First-principles data

Within DFT-HSE06, a sheet of PbSnO2 (-1.5% uniaxial strain along a shortest lattice vector) (remark: doubtful) is found to have an electron affinity of 3.0 eV.
edgarbaileyite (Hg₆Si₂O₇) (uniaxial ε_[010] = +1%, ε_⊥ = 0) was studied in DFT-PBE, where its mean electron mass equals 0.48 m_e.
Within DFT-PBEsol, Y3TaO7 (C2221) (-2% uniaxial strain along [010]) is found to have a mean electron mass of 1.14 m_e.
Sn₈AuPt (C222) was studied in DFT-PBE, where its longest distance from Au to its first shell of neighbours equals 2.929 Å.
AgIn2Sn2 (Fmm2) (at 2 GPa) was studied in DFT-PBEsol, where its density of states within about 0.2 eV of the Fermi level equals 0.450 states/eV per atom.
SnZnCr₄C₂ (P6̄m2) (at the lattice parameters of Cr₄ZnGeC₂) was studied in DFT-PBEsol, where its mean distance to the nearest neighbour equals 2.103 Å and its mean distance from the Sn site to its 12 nearest neighbours equals 2.776 Å.
Within rigid-ion Morse (force field), SnGeSiO₆ (P2) is found to have a volume of 18 Å³/atom.
Au₂BaSe₂ (I4/mmm) was studied in WC (remark: without LO-TO splitting), where its top optical phonon equals 158 cm-1.
Within PET-OMat-S (machine-learned potential), HfSiCN (R3m) is found to have a lowest optical phonon at the zone centre (negative if imaginary) of 32.60 cm⁻¹.
Within DFT-PBE, Ni₂Zr₃CoSi₃ (P3m1) ((0001) in-plane biaxial strain of -3%) is found to have a density of states within about 0.2 eV of the Fermi level of 0.503 states/eV per atom, an energy relative to the unstrained cell of 16.43 meV/atom and a mean in-plane stress, positive in tension of -5.013 GPa.
Within DFT-PBEsol, NiFeTiO5 (Amm2) is found to have a net moment of 0.0 μB/atom.
Within DFT-PBEsol, Rb₂GeSe₃ (C2/m) (uniaxially strained by -2.4% along [001]) is found to have a mean electron mass of 1.00 m_e.
SiGe (R3̄m) (uniaxial ε_[112̄0] = +3%, ε_⊥ = 0) was studied in Tersoff (force field), where its energy relative to the unstrained cell equals 9.762 meV/atom and its uniaxial stress, positive in tension equals 4.819 GPa.
Within DFT-PBEsol, Bi₂LaO₄Cl (P4/mmm) is found to have a lowest optical phonon at the zone centre (negative if imaginary) of 51.08 cm⁻¹.
GaIn₂As₃ (P3m1) (P3m1 ordered phase, 33% dissimilar pairs) was studied in PET-OMat-S (machine-learned potential), where its volume equals 28 Å³/atom.
Within DFT-PBE, RuCoNi2Si8 (Cmmm) (at 4 GPa) is found to have a volume of 13 Å³/atom.
Within PET-OMat-S (machine-learned potential), NbTaN₂ (Pmma) (uniaxially strained by +0.5% along [010]) is found to have a volume of 11 Å³/atom.
Within DFT-PBEsol, tungsten(VI) dichloride dioxide (Pmc2₁) (remark: doubtful) is found to have a hole mass (harmonic mean over directions) of 1.754 m_e.
NbW₂CN₂ (P3m1) was studied in DFT (LDA), where its density of states within about 0.2 eV of the Fermi level equals 0.334 states/eV per atom.
Within PW91, Cd₂SeTe (P6̄m2) is found to have a density of states within about 0.2 eV of the Fermi level of 0.158 states/eV per atom and a mean Fermi velocity of 3.701 10⁵ m/s.
AlIn₂N₂P (Pm) was studied in DFT-PBE, where its density of states within about 0.4 eV of the Fermi level equals 0.063 states/eV per atom.
ZnMgGe₂O₆ (R3) was studied in HSE06@PBE, where its calculated band gap equals 4.9 eV.
Ta₂PtP₃F₃ (Cm) was studied in DFT-r2SCAN (remark: doubtful: it includes the strain energy of another functional's geometry), where its energy of formation equals -1.3 eV/atom.
Within SevenNet-l3i5 (machine-learned potential), Al₃GaIn₂As₆ (Cm) ((010) in-plane biaxial strain of -1%) is found to have an energy relative to the unstrained cell of 1.731 meV/atom and a mean in-plane stress, positive in tension of -1.087 GPa.
PtTiSi (Pnma) ((001) in-plane biaxial strain of -3%) was studied in PET-MAD-S 1.6 (machine-learned potential), where its energy relative to the unstrained cell equals 25.52 meV/atom and its mean in-plane stress, positive in tension equals -9.486 GPa.
PbCa₃F₈ (Cmmm) was studied in DFT-PBEsol, where its hole mass (harmonic mean over directions) equals 4.243 m_e.
1T-NiTe2 (P-3m1) (-1% uniaxial strain along [0001]) was studied in DFT (LDA) (remark: without LO-TO splitting), where its top optical phonon equals 227 cm-1.
Within DFT (LDA), Ge₂Sc₂STe₄ (Cm) is found to have an energy of formation of -0.8 eV/atom.
manganese disulfide (Pa3̄) was studied in DFT-r2SCAN (remark: doubtful: it includes the strain energy of another functional's geometry), where its energy relative to the Pnnm structure equals 46.18 meV/atom.
A freestanding sheet of platinum dioxide was studied in MACE-MPA-0+D3(BJ) (machine-learned potential) (remark: without LO-TO splitting), where its top optical phonon equals 529 cm-1.
SnSi₃ (P4̄m2) (at the lattice parameters of GeSi₃) was studied in DFT-PBEsol, where its mean distance to the nearest neighbour equals 2.336 Å and its mean distance from the Sn site to its 4 nearest neighbours equals 2.464 Å.
Within RPBE, GeZrSi₂O₈ (I4̄m2) (remark: doubtful: it includes the strain energy of another functional's geometry) is found to have an energy of formation of -2.2 eV/atom.